crystal  case  method  remark  total electron-impact ionization cross section at 100 eV [Å²]  total electron-impact ionization cross section at 200 eV [Å²]  total electron-impact ionization cross section at 500 eV [Å²]  total electron-impact ionization cross section at 1000 eV [Å²]
gaseous tBuCOOH  name: pivalic acid  binary-encounter-Bethe (BEB) theory on Hartree-Fock orbitals with an ωB97M-V threshold  not checked against measurements  14.4  11.9  7.18  4.40
gaseous PdOF  name: fluorooxopalladium  binary-encounter-Bethe (BEB) theory on Hartree-Fock orbitals with an ωB97M-V threshold  not checked against measurements; Hartree-Fock's electronic state may differ from DFT's  6.85  6.17  4.04  2.56
gaseous CHF2Br  name: bromodifluoromethane  binary-encounter-Bethe (BEB) theory on Hartree-Fock orbitals with an ωB97M-V threshold  not checked against measurements  7.36  6.18  3.82  2.37
gaseous SiMeBr3  name: tribromo(methyl)silane  binary-encounter-Bethe (BEB) theory on Hartree-Fock orbitals with an ωB97M-V threshold  not checked against measurements  15.8  12.0  6.75  4.02
gaseous ZnCl2  name: zinc dichloride  binary-encounter-Bethe (BEB) theory on Hartree-Fock orbitals with an ωB97M-V threshold  not checked against measurements  8.58  6.95  4.28  2.69
gaseous C4H2  name: butadiyne  binary-encounter-Bethe (BEB) theory on Hartree-Fock orbitals with an ωB97M-V threshold  not checked against measurements  7.65  6.02  3.51  2.13
gaseous SiF3(dmae)  name: (2-dimethylaminoethoxy)trifluorosilane  binary-encounter-Bethe (BEB) theory on Hartree-Fock orbitals with an ωB97M-V threshold  not checked against measurements  17.3  14.9  9.31  5.79
gaseous TaHCl4  name: tetrachlorohydridotantalum  binary-encounter-Bethe (BEB) theory on Hartree-Fock orbitals with an ωB97M-V threshold  not checked against measurements; Hartree-Fock's electronic state may differ from DFT's  15.3  12.0  6.96  4.20
gaseous SiHClBr2  name: dibromochlorosilane  binary-encounter-Bethe (BEB) theory on Hartree-Fock orbitals with an ωB97M-V threshold  not checked against measurements  12.7  9.63  5.42  3.23
gaseous GeCl(NH2)3  name: triaminochlorogermane  binary-encounter-Bethe (BEB) theory on Hartree-Fock orbitals with an ωB97M-V threshold  not checked against measurements  13.0  10.4  6.09  3.69
gaseous ZrF4(NMe3)  name: tetrafluoro(trimethylamine)zirconium  binary-encounter-Bethe (BEB) theory on Hartree-Fock orbitals with an ωB97M-V threshold  not checked against measurements; Hartree-Fock's electronic state may differ from DFT's  16.2  14.2  8.98  5.63
gaseous OSiMe3  name: trimethylsiloxyl radical  binary-encounter-Bethe (BEB) theory on Hartree-Fock orbitals with an ωB97M-V threshold  not checked against measurements  12.3  9.80  5.77  3.50
gaseous Mg(NCO)2  name: bis(isocyanato)magnesium  binary-encounter-Bethe (BEB) theory on Hartree-Fock orbitals with an ωB97M-V threshold  not checked against measurements  10.8  9.00  5.51  3.40
gaseous N2H2  name: diazene  binary-encounter-Bethe (BEB) theory on Hartree-Fock orbitals with an ωB97M-V threshold  not checked against measurements  4.06  3.38  2.05  1.26
gaseous ZnCl2(AsH3)  name: (arsine)dichlorozinc  binary-encounter-Bethe (BEB) theory on Hartree-Fock orbitals with an ωB97M-V threshold  not checked against measurements  13.1  10.4  6.19  3.82
gaseous TaCl4Br  name: bromotetrachlorotantalum  binary-encounter-Bethe (BEB) theory on Hartree-Fock orbitals with an ωB97M-V threshold  not checked against measurements; Hartree-Fock's electronic state may differ from DFT's  18.2  14.2  8.17  4.92